With DFT-r2SCAN, we obtain for Ag3InGa2Se6 (C2/m) a smallest first-neighbour distance of silver of 2.786 Å and a longest Ag bond length in the first coordination shell of 2.922 Å.
Calculations on Ag2CuAu9 (C2/m, no. 12) with DFT-r2SCAN yield a smallest first-neighbour distance of silver of 2.882 Å and a longest Ag bond length in the first coordination shell of 2.912 Å.
With DFT-r2SCAN, we obtain for Ag4Au4Al (Cm, no. 8) a smallest first-neighbour distance of silver of 2.782 Å and a longest Ag bond length in the first coordination shell of 2.968 Å.
Calculations on Ag2HgGeSOTe2 (P1, no. 1) (+1% biaxial strain in the (001) plane) with DFT-PBEsol (remark: doubtful) yield a smallest first-neighbour distance of silver of 2.407 Å.
Calculations on Ag5Se2Cl (C2/m, no. 12) with DFT-HSE06 yield a smallest first-neighbour distance of silver of 2.553 Å and a longest Ag bond length in the first coordination shell of 3.543 Å.
With DFT-r2SCAN, we obtain for ScAg5 (C2/m) a smallest first-neighbour distance of silver of 2.894 Å and a longest Ag bond length in the first coordination shell of 3.024 Å.